Task: estimate the r2SCAN+rVV10 result for TiNiIrSn in I-4m2.
Answer: ΔH$_{f}$ -0.55 eV per atom

Q: What does PBEsol give for Ni$_{2}$AgIn$_{3}$ in No. 65?
A: The electronic density of states near the Fermi level (within about 0.2 eV) is 0.504 states/eV per atom, the isotropic shear modulus μ (Hill approximation) is 43.01 GPa, the Young's modulus (Voigt–Reuss–Hill average) is 113.3 GPa, the direction-averaged Drude plasma frequency is 5.447 eV, the mean ρ$_{0}$ × λ over crystal directions is 11.63 10⁻¹⁶ Ω m² and the Poisson's ratio (Hill) is 0.318.

Q: What does r2SCAN give for V2Al3 in C2/m (+1% uniaxial strain along [001]) (remark: without LO-TO splitting)?
A: The maximum zone-center phonon frequency (no LO-TO splitting) is 374 cm⁻¹.

Q: What does r2SCAN give for rocksalt cadmium(II) sulfide in No. 225 (-0.5% uniaxial strain along [111])?
A: The strain energy E$_{s}$ is 0.218 meV per atom and the stress along the uniaxial loading direction (positive for tension) is -0.480 GPa.

Task: estimate the r2SCAN result for HfTaNbAl$_{9}$ in No. 42.
Answer: electron-phonon interaction constant lambda 0.170 and electronic mean free path ℓ at 300 K 15.26 nm

Q: What does SevenNet-l3i5 (machine-learned potential) give for ZrNiCuSi$_{2}$ in No. 119 (remark: without LO-TO splitting)?
A: The maximum zone-center phonon frequency (no LO-TO splitting) is 496 cm⁻¹.

Q: What does LDA give for Sr$_{2}$Cu$_{2}$Zn in No. 71?
A: The electronic density of states near the Fermi level (within about 0.2 eV) is 0.510 states/eV per atom, the direction-averaged Drude plasma frequency is 4.169 eV and the mean ρ$_{0}$ × λ over crystal directions is 17.23 10⁻¹⁶ Ω m².

Task: estimate the HSE06 result for Ga$_{2}$Sb in No. 194 (remark: doubtful).
Answer: electronic density of states near the Fermi level (within about 0.2 eV) 0.301 states/eV per atom

Q: What does LDA give for LuLaO2 in R-3m?
A: The electronic density of states near the Fermi level (within about 0.2 eV) is 0.249 states/eV per atom.

Q: What does LDA give for Mo$_{2}$RhNi in No. 123?
A: The V/N is 13.2 Å³/atom.

Q: What does LDA give for Ti5Te in Cmmm (remark: doubtful: it includes the strain energy of another functional's geometry)?
A: The ΔH$_{f}$ is -0.23 eV per atom.

Task: estimate the r2SCAN+D3(BJ) result for TiNBr in R-3m.
Answer: lowest optical-branch frequency at the BZ center (negative for an imaginary mode) 85.01 cm⁻¹